Computed values

formula & case & method & remark & calculated band gap (counting any defect levels) [eV] \\
\hline
Ge-doped antipolar orthorhombic Pbca ZrO$_2$ with 6.25% of the cation sites occupied by Ge & Zr$_{30}$Ge$_2$O$_{64}$ SQS supercell, one configuration, matched to the polar phase's (111) plane at -2% biaxial strain, own lowest-energy orientation & DFT-LDA & not checked against measurements & 3.37 \\